| formula | space group | method | result |
|---|---|---|---|
| monoclinic MgMn2O4 | Pm | r²SCAN+U | density ρ 4.45 g cm⁻³; electronic density of states at the Fermi level N(EF) 0.173 per eV per atom |
| WBeSi | Cmcm | r²SCAN | density ρ 10.56 g cm⁻³; energy above the convex hull of competing phases 256 meV/atom; cohesive energy 5.54 eV atom⁻¹; electronic density of states at the Fermi level N(EF) 0.38 per eV per atom |